DFT results

[HSE] Fr2CuAgO4 (#38) (remark: without LO-TO splitting): top zone-centre optical mode = 655 cm-1